| formula | space group | functional | calculated band gap [eV] |
|---|---|---|---|
| ThCrS3 | Pnma | r²SCAN | 0.63 |
| RbBC7 | P-6m2 | HSE06 | 0.63 |